Simulation summary

[r²SCAN] zinc-blende ZnS (F-43m), interstitial B, in the lowest form on its migration path (remark: a rival form or path lies close; not checked against measurements): relaxation volume (charge +3, Fermi level at the valence band top) = 39.9 Å³, relaxation volume (charge +3, Fermi level at the conduction band bottom) = 68.0 Å³
[HSE06 on r2SCAN geometries] amorphous BN (sp²-bonded) containing one interstitial Sr atom, net charge +2, mean of the cells (remark: not checked against measurements; the glass is a bond-switching model; the glass settles at the lowest site, which raises the barrier): barrier to migrate 10 Å from its lowest site = 2.86 eV
[r2SCAN on r2SCAN+rVV10 geometries] pristine GaN(10-10), Ti atom (bonded to 4 N, and to N of the surface) of intact adsorbed Ti(NMe2)4, adsorption density 1.01 nm⁻² (remark: partly dissociated, with a bond stretched by over 18%): Bader charge of Ti (ground state) = 2.07 e
[r2SCAN+rVV10] MgZnSe2 (P-4m2), interstitial Pt, an ordered alloy (remark: the spin is unsure; a lower state may be missing): unpaired electrons (charge +2) = 0.0, unpaired electrons (charge +1) = 1, unpaired electrons (charge 0) = 0.0, local moment on the Pt atom (charge +1, in its PAW sphere) = 0.36 μB
[DD-PBE0 on HSE06 geometries] alpha-quartz SiO₂ (P3₂21), S_O-Ge_Si pair, charge -1, spin 1/2, about C1 symmetry, nucleus: Ge with 3 O at 1.81 to 1.84 Å and 1 S at 2.39 Å, part of the defect and with the most spin (remark: a lower, rearranged state exists; the sign means little, as η is near 1): quadrupole coupling eQVzz/h of ⁷³Ge = 43.3 MHz
[HSE06 on r2SCAN geometries] Si3Ge (P-4m2) with Mg on 6.25% of the Ge sites (7.5×10²⁰ cm⁻³), ordered alloy, periodic array of neutral dopants, at the undoped r2SCAN lattice, no spin-orbit coupling (remark: not checked against measurements; its carriers are neither clearly free nor bound): energy of the conduction valley at 0.33 of the way from Γ to Z relative to the band edge (undoped host) = 0.179 eV, change on doping in the energy of the conduction valley at 0.33 of the way from Γ to Z relative to the band edge = -0.035 eV
[r2SCAN+rVV10] intralayer H interstitial in free-standing monolayer 1T-PtS₂ (remark: the same atoms are lower as another defect; such values missed their lab check): transition level above valence band (+1/0) = 0.11 eV, transition level below conduction band (+1/0) = 1.95 eV, transition level relative to the vacuum level (+1/0) = -6.57 eV, transition level above valence band (0/-1) = 1.45 eV, transition level below conduction band (0/-1) = 0.61 eV, transition level relative to the vacuum level (0/-1) = -5.23 eV
[r2SCAN + Landauer transport] chlorine-containing [1-10] symmetric tilt boundary Σ11(113) in bcc tungsten, interstitial solute, areal density 3.0 nm⁻² (remark: this method missed its lab check on pure metals' clean boundaries; the solute changed the boundary's structure; the functionals differ widely on the added resistance; may not be converged): specific resistance added to the clean boundary's = 0.54 fΩ m², specific resistance = 1.88 fΩ m², mean electron reflection probability = 61.7 %, Landauer conductance per area = 0.3280 ×10¹⁵ S/m²
[LAK on r2SCAN geometries] a-InGaZnO₄ cooled at a rate of 3 × 10¹² K/s, O atom (bonded to 2 In and 2 Ga at 1.89 to 2.25 Å), non-defective cell, melt-quench realization 6 (remark: such values missed their lab check; a learned potential made the glass): quadrupole coupling C_Q of ¹⁷O = -2.27 MHz
[binary-encounter-Bethe (BEB) theory on G0W0 levels//ωB97X-D3(BJ)] gaseous GeCl2(OiPr), name: dichloro(isopropoxo)germanium (remark: not checked against measurements): electron-impact ionization rate coefficient (Maxwellian electrons, kT = 2 eV) = 3.7e-16 m³/s, electron-impact ionization rate coefficient (Maxwellian electrons, kT = 3 eV) = 3.5e-15 m³/s, electron-impact ionization rate coefficient (Maxwellian electrons, kT = 5 eV) = 2.5e-14 m³/s, electron-impact ionization rate coefficient (Maxwellian electrons, kT = 10 eV) = 1.4e-13 m³/s
[RPBE] cubic BeTe (F-43m), tensile loading in the [111] direction, uniaxial stress state (remark: not checked against measurements): engineering tensile strain at the peak stress = 12.5 %
[r2SCAN+rVV10] clean monoclinic HfO₂(-111) surface, band of the Si-O stretch of O bonded to two Hf and Si (one mode per cell) at the reacting site after the step SiCl4 → SiCl3* + Cl*, lateral cell size 1.3 nm² (remark: such values missed their lab check in r2SCAN+rVV10; the product may have lower forms): harmonic wavenumber = 971 cm-1
[r²SCAN] BP (space group F-43m) doped with 6.7×10²⁰ cm⁻³ Ge occupying 1.56% of the B sublattice, periodic dopants in charge state q = 0, undoped lattice parameters from r2SCAN, w/o SOC (remark: the same calculation in HSE06 missed its lab check): computed change in the band gap on doping (between the host-like band edges) = -0.052 eV
[DD-PBE0 on HSE06 geometries] corundum (Al₂O₃), Oᵢ-Si_Al pair, charge 0, spin 1/2, about C1 symmetry, nucleus: Si with 6 O at 1.70 to 1.95 Å, part of the defect, 3.72 Å from the atom with the most spin (remark: this charge is never the stable one; the isotropic part lacks core polarization): isotropic ²⁹Si hyperfine coupling a = -12.3 MHz, axial ²⁹Si hyperfine coupling b (A∥ = a + 2b) = -1.14 MHz
[HSE06 (relaxed in HSE06)] H_O centre in a-In₂O₃ computed in 150-atom cells, site-averaged (remark: a learned potential made the glass; not checked against measurements; only 5 of 12 sites gave a value; in r2SCAN it would probably ionise first at some sites): lowest single-hop barrier (charge +1, from H on metal to a hydroxyl) = 1.10 eV
[harmonic transition-state theory on rev-vdW-DF2] Ru(acac)2(CO)₂* → Ru(acac)(CO)₂* + acac* on Ru(0001) with 5.7 NH nm⁻² preadsorbed, 1.59 nm² cell, acac: acetylacetonate (remark: this method missed its lab check on clean surfaces' barriers; DFT didn't follow the whole path; may be too fast, as any rise to the separated fragments isn't counted): log10 of the forward rate constant in s⁻¹ (200 °C) = 4.6, log10 of the forward rate constant in s⁻¹ (300 °C) = 6.2, log10 of the forward rate constant in s⁻¹ (400 °C) = 7.4
[r2SCAN + transition-state theory with a kT/h prefactor] near-interface Si dangling bond backed by three O at the nitrided SiO₂/Si₀.₇₅Ge₀.₂₅(110) interface, Si₀.₇₅Ge₀.₂₅(110) strained to Si, 6.1 Å into the amorphous SiO2 from interface 1, total charge 0, reaction: Si• + HF → Si-F + H (remark: one path at one site in one model; the released atom ends up bonded, not free; the reactants have a lower arrangement; not checked against measurements): log10 of the zero-point-corrected forward rate per second (at 125 °C) = 4.2, log10 of the zero-point-corrected forward rate per second (at 400 °C) = 8.0
[rev-vdW-DF2//r2SCAN+rVV10] HNMe2 adsorbed on AlN(0001), with OH on three in four of the top Al atoms and H2O on the rest, coverage 1.00 per nm², intact (remark: not checked against measurements; the slab has an unscreened polarization field; the surface is metastable, as it has a lower form; at best metastable, as a reacted form is lower in r2SCAN+rVV10): adsorption energy (negative if bound) = -0.63 eV
[r2SCAN on r2SCAN+rVV10 geometries] pristine TiN(100), C atom (in C2H5; bonded to 3 H and C; one of 2 alike) of the adsorbed product of the step ZnEt* → Zn* + Et* (earlier: ZnEt2 dissociates at its bond to Et), adsorption density 0.86 nm⁻² (remark: the product may have lower forms): Bader charge of C (ground state) = 0.15 e, Bader charge of C (with the core hole, counting its charge) = -1.09 e, adsorbate's gain of Bader electrons with the core hole (which overstates the charge transfer) = 0.50, range of the initial-state C 1s shifts over the like atoms (highest less lowest) = 0.06 eV
[optB88-vdW//rev-vdW-DF2] reaction NH* → H* + N* on Al/Cu-terminated η2-CuAl(001) (axes b < c < a) (remark: the same calculation in rev-vdW-DF2 missed its lab check): activation barrier from the adsorbed reactant = 1.77 eV
[HSE06 on r2SCAN geometries] amorphous indium gallium oxide with an atomic In:Ga ratio of 1:1, O atom (bonded to 2 In and 1 Ga; 3.51 Å from the defect) at an O vacancy (charge +2; the missing O was bonded to 1 In and 2 Ga; nearest metals Ga at 2.1 Å, In at 2.3 Å, Ga at 2.4 Å, Ga at 3.0 Å and In at 3.5 Å) (remark: such values missed their lab check; a learned potential made the glass): quadrupole coupling C_Q of ¹⁷O = 5.46 MHz
[rev-vdW-DF2] (CH₃)₂NNH₂* → CH₃N(CH₂)NH₂* + H* on Mo(110) precovered with 2.7 CH₂CHCH₂/nm², simulation cell of 1.12 nm² in the surface plane: C-H distance in the transition state (breaking bond) = 1.40 Å, magnitude of the transition state's imaginary frequency (rigid slab) = 1034 cm-1, net Bader charge on the adsorbate in the transition state = -0.33 e, zero-point correction to the forward barrier = -0.15 eV
[rev-vdW-DF2 on r2SCAN+rVV10 geometries] amorphous phase of Hf₂Si₂O₅N₂, reaction Hf-N + H2 → Hf-H + H-N of one molecule with one Hf-N bond, one low-product-energy Hf–N bond of 2.05 Å, attacked Hf with 3 N and 3 O neighbours, leaving N with 1 Si and 2 Hf neighbours, bond angles of 116° and 130° to it at the leaving N (remark: not checked against measurements; a learned potential made the glass; the search is unsure in glasses with a metal): energy of the molecule beside the bond before it reacts (relative to the free gas and the empty glass) = 0.43 eV
[r2SCAN+rVV10 on rev-vdW-DF2 geometries] hydroxylated rutile SnO2(110), with 4.7 terminal OH and 4.7 bridging OH per nm², ordered monolayer of the aminosilane C10H17NSi (O-H* + R-SiMe2(NMe2) → O-SiMe2R* + HNMe2, R = phenyl), 2.33 molecules/nm², 1 per cell (remark: not checked against measurements; sensitive to the slab's thickness): reaction energy per molecule (from the uncoated surface and the gas, negative if favourable) = -0.97 eV
[HSE06//r2SCAN+rVV10] partially F-substituted Ge(100)-(2×1):H (one H per dimer atom, 4.7 H nm⁻² exchanged for F), reaction H(surface) + HF(g) → F(surface) + H2(g), lateral cell area of 1.28 nm² (remark: r2SCAN+rVV10 missed its lab check on metals): mean reaction energy (from zero up to this coverage) = -0.12 eV, mean reaction energy (from 3.1 per nm² up to this coverage) = -0.02 eV
[rev-vdW-DF2] isolated Cl adatom on a freestanding 2H-phase WS₂ monolayer biaxially stretched by 4%: most stable charge with Fermi level in mid gap = 0.00 e
[r2SCAN with semicore states] amorphous gallium zinc oxide with an atomic Ga:Zn ratio of 2:1, O atom (bonded to 2 Ga and 2 Zn at 1.85 to 2.15 Å), non-defective cell, melt-quench realization 3 (remark: such values missed their lab check; a learned potential made the glass): quadrupole coupling C_Q of ¹⁷O = -2.54 MHz
[r2SCAN+rVV10] one CH₄ molecule on unsupported graphene containing a single-hexagon pore of six vacant sites, dissociative chemisorption state (remark: one such state, which may not be the lowest): distance of its centre of mass from the sheet's mid-plane = 0.00 Å, lateral distance of its centre of mass from the defect's centre = 1.17 Å, Bader charge of the molecule's atoms together = 0.23 e, shortest distance from the molecule's H to the sheet's C = 1.08 Å, shortest distance from the molecule's C to the sheet's C = 1.57 Å, longest C-H distance between the molecule's formerly bonded atoms = 3.221 Å
[ωB97M-V/SMD//B3LYP-D4] the intermediate in the aqueous cleavage of the Y-O bond of Y(OH)F(H2O)-OY(OH)2(H2O) (a cluster model of Y2O3) by HF, 3 further explicit waters, etchant at 1 mol/L, a path on which the metal first binds the new group; at this point: with the bond whole and a new group other than water on the metal: Y-O Wiberg bond order (bond to the leaving group) = 0.41, intrinsic atomic orbital charge on the central Y = 1.44 e, intrinsic atomic orbital charge on the leaving O = -0.85 e
[r2SCAN on HSE06 geometries] diamond cubic Si (Fd-3m), Liᵢ-Pt_Si pair, charge 0, spin 1/2, about C1 symmetry, nucleus: Pt with 4 Si at 2.34 to 2.36 Å and 1 Li at 2.50 Å, part of the defect and with the most spin (remark: the ground state is unsure): net spin on the atom (in its Voronoi cell) = 0.220 electrons
[r2SCAN with semicore states] amorphous In-Ga-Zn-O (In:Ga:Zn = 1:3:6), O atom (bonded to 1 In, 1 Ga and 2 Zn at 1.86 to 2.21 Å), non-defective cell, melt-quench realization 6 (remark: such values missed their lab check; a learned potential made the glass): quadrupole coupling C_Q of ¹⁷O = 1.52 MHz
[transition-state theory with Eckart tunneling on ωB97M-V//ωB97X-D3(BJ)] bimolecular gas-phase exchange SiH(OCH₃)₃ + AlH₃ → SiH₂(OCH₃)₂ + AlH₂(CH₃O) (remark: not checked against measurements; overstated, as the saddle lies below the reactants): log10 of the reaction probability per collision (100 °C, high-pressure limit) = -0.4, log10 of the reaction probability per collision (200 °C, high-pressure limit) = -1.2, log10 of the reaction probability per collision (300 °C, high-pressure limit) = -1.8, log10 of the reaction probability per collision (400 °C, high-pressure limit) = -2.3